Simulation summary

Within rev-vdW-DF2, Mo(HN(CH3)2)(N(CH3)2)(NH) adsorbed on Mo/N-terminated β-Mo2N(001) (remark: this method missed its lab check) is found to have a formation energy relative to Mo(s), CH4(g), NH3(g) and H2(g) of 1.39 eV.
Within r²SCAN ΔSCF on r²SCAN+rVV10 geometries, an O atom (in C5H9O2; bonded to C, and to Si of the surface; accepting an H bond from O) of reacted acetylacetone (enol) (turned into C5H9O2 (with H from the slab, on Si)) on H-terminated Si(111) (one H per top-layer Si atom) (surface coverage 0.87 nm⁻²) (remark: other products may be lower) is found to have an O 1s binding energy (referenced to the vacuum level of the adsorbate-free surface, calibrated to one measured line) of 536.37 eV.
the dissociation of adsorbed HCN into adsorbed CN and H on the Hf/N-terminated HfN(100) surface was studied in optB88-vdW//rev-vdW-DF2 (remark: not checked against measurements; the program warned about an electronic state), where its reaction energy relative to isolated adsorbed species, without coadsorbate interactions equals -0.48 eV.
Within r²SCAN ΔSCF on r²SCAN+rVV10 geometries, a surface O atom (bonded to H and Al, and to Si of the adsorbate; 0.5 Å below the adsorbate-free surface's top heavy atom) beside intact adsorbed SiI4 on amorphous Al2O3 with 7.2 OH per nm² (coverage 0.90 per nm²) (remark: its lab check passed, but had no case like this; one small patch, and a learned potential made the glass; the surface is metastable, as it has a lower form; at best metastable, as a reacted form is lower) is found to have an O 1s binding energy (referenced to the vacuum level of the adsorbate-free surface, calibrated to one measured line) of 537.24 eV, an O 1s relative binding energy (substrate line set to zero) of 1.21 eV, a ΔBE_initial(O 1s) vs. substrate peak of 1.16 eV and a final-state relaxation term in BE(O 1s) − BE(substrate O 1s) of 0.05 eV.
Within r²SCAN+SOC, SnMo6S8 (R-3) (r2SCAN structure) is found to have a ρ₀λ product along a (constant mean free path approximation) of 36.7 ×10⁻¹⁶ Ω m², a ρ₀λ product along c (constant mean free path approximation) of 27.9 ×10⁻¹⁶ Ω m² and a ρ_0λ from the directionally averaged conductivity in the constant-mean-free-path approximation of 33.2 ×10⁻¹⁶ Ω m².
Within HSE06 on r²SCAN geometries, an O atom (bonded to 2 Ga and 1 Zn; 3.83 Å from the defect) at interstitial H (charge -1; as H on metal; nearest metals Zn at 1.6 Å, Zn at 1.8 Å, Zn at 3.3 Å, Ga at 3.4 Å and Ga at 3.7 Å) in reduced-density amorphous InGaZnO4 (ρ = 5.24 g cm⁻³) (remark: such values missed their lab check; a learned potential made the glass; usually not the lowest form at this charge) is found to have a ¹⁷O quadrupolar coupling constant C_Q of 4.64 MHz.
the Ti-terminated rock-salt TiN(111) / CsCl-type RuAl(110) junction (bottom-up sequence, lattice matching 10:6 (surface cells), largest strain 1.2%, in-plane rotation of close-packed rows 19° per successive crystal) was studied in r2SCAN (remark: an idealized interface), where its net Bader charge per unit area of the lower TiN equals 6.3 e/nm² and its net areal Bader charge of the upper RuAl layer equals -6.3 e/nm².
Within RPBE, PH3 on clean Mo(110) (molecularly adsorbed at 0.89 per nm²) (remark: the same calculation in r2SCAN+rVV10 missed its lab check; at best metastable, as a reacted form is lower in r2SCAN+rVV10) is found to have an E_ad (negative values indicate attraction to the surface) of 0.04 eV.
a single Si vacancy on Pd-terminated Pd2Si(10-11) (Fe2P type) (unreconstructed, termination with the lowest surface energy) was studied in RPBE + transition-state theory with r²SCAN vibrations (remark: the same calculation in r2SCAN missed its lab check on pure metals' adatoms; the vibrations may not be converged with the k-points; a lower path may exist; a lower form of the defect may exist; the crystal distorts easily, so it may depend on the cell; may be far off, as the crystal is nearly unstable), where its log10 of the in-plane defect diffusivity perpendicular to [010] in cm²/s at 300 °C equals -14.0, its log10 [δ_sD_s (cm³/s)] across [010], 100 °C, stoichiometric compound equals -31.6, its log10 [δ_sD_s (cm³/s)] across [010], 300 °C, stoichiometric compound equals -23.5 and its log10 [δ_sD_s (cm³/s)] across [010], 400 °C, stoichiometric compound equals -21.2.
Within ωB97M-V/C-PCM//B3LYP-D4, the aqueous cleavage of the Zn-O bond of Zn(OH)(H2O)2-OIn(OH)2(H2O) (a cluster model of an oxide of In, Ga, Zn or Sn, such as IGZO or ITO) by HF (3 further explicit waters, etchant at 1 mol/L, a path on which the metal first binds the new group) (remark: this method missed its lab check; includes the metal's uptake of water; the metal may hold too few waters; forms with a further bridge, which can be much lower, were left out) is found to have a Gibbs free energy of the reactant complex relative to the separated reactants at 25 °C of -21.9 kJ/mol, a Gibbs free energy of the first transition state (Zn-F bond formation) relative to the separated reactants at 25 °C of -14.7 kJ/mol, an intermediate free energy referenced to the free reactants (bond not yet broken, entering group other than water bonded to the metal, 25 °C) of -50.1 kJ/mol, a ΔG of TS2 vs. separated reactants (Zn–O cleavage, 25 °C) of -8.0 kJ/mol and a G(product complex) − G(separated reactants) at 25 °C of -19.6 kJ/mol.
Within PBE0-D3(BJ)//ωB97X-D3(BJ), the gas-phase dissociative electron attachment e⁻ + AlH3(OMe2) → AlH3⁻ + Me2O (remark: not checked against measurements) is found to have a 0 K thermochemical threshold energy of 0.46 eV.
ZrO2 (polar orthorhombic, No. 29) doped with Ga on 3.12% of cation sites and F on 1.56% of anion sites (all stresses relaxed to zero, one SQS model Zr31GaO63F, homogeneous (not domain-wall) switching with polar and spacer layers swapped) was studied in PBEsol (remark: not checked against measurements; the band's highest image may be no saddle; another path to the same state is lower), where its polarization switching barrier equals 100.7 meV per formula unit.
the rupture of the Si–N linkage of Si(NH2)2F-NHSiH3, a molecular model of silicon nitride, by HF together with HCl in aqueous medium (3 additional explicit water molecules, 1 M preassociated etchant, associative pathway) was studied in ωB97M-V/C-PCM//B3LYP-D4 (remark: this method missed its lab check), where its Gibbs free energy of the reactant complex relative to the separated reactants at 25 °C equals -19.8 kJ/mol, its ΔG at 25 °C from the separated reactants to the first transition state (Si–F bond formation with hydrogen transfer) equals -11.4 kJ/mol, its ΔG for forming the first intermediate, an adduct, from the separate reactants at 25 °C equals -68.3 kJ/mol, its free energy of the hydrogen-transfer transition state TS2 with respect to the isolated reactants at 25 °C equals -51.4 kJ/mol, its G(INT2, adduct) − G(separated reactants) at 25 °C equals -78.0 kJ/mol and its ΔG‡ for Si-O bond formation via TS3 measured from the separated reactants at 25 °C equals -66.2 kJ/mol.
the reaction Ti(N(CH3)2)2(NH3)(Cp)* → Ti(N(CH3)2)2(NH2)(Cp)* + H* on N/Ti-terminated TiN(100) was studied in harmonic transition-state theory on RPBE//rev-vdW-DF2 (remark: the barrier may be too low, as DFT didn't follow the whole path), where its base-10 logarithm of the forward reaction rate constant in s⁻¹ at 200 °C equals 0.6, its base-10 logarithm of the forward reaction rate constant in s⁻¹ at 300 °C equals 2.6, its base-10 logarithm of the forward reaction rate constant in s⁻¹ at 400 °C equals 4.0 and its log10 k_b (s⁻¹ per site, unit coverages) at 300 °C equals 1.6.
Within HSE06-D3(BJ)//r²SCAN+rVV10, the ligand transfer F* + HCl → Cl* + HF, which hands Cl to a top Si atom (originally bonded to 3 O and 1 F) on non-crystalline SiO2 with 4.1 F atoms per square nanometre (1.45 nm² slab cell) (remark: not checked against measurements; one patch of a glass that a learned potential made) is found to have a binding energy of the reactant on the surface before reaction (negative if bound) of -0.31 eV, a ΔE (separated reactants → separated products) of 0.47 eV, a ΔE from separated reactants to adsorbed products, prior to desorption of 0.22 eV and a product desorption energy of 0.25 eV.
Within RPBE, diffusion of the Si self-interstitial along the coincidence interface of B20 CoSi(001) with Ti-terminated TiN(111) (matched at 6:15 surface cells, rotated by 0°, TiN strained by 1.5% and -2.4%) (remark: the same calculation in r2SCAN missed its lab check; an idealized interface; not relaxed in its magnetic state; the interface was relaxed in a higher electronic state) is found to have a barrier height for diffusive migration along [100] of 1.64 eV and a barrier height for diffusive migration along [010] of 1.64 eV.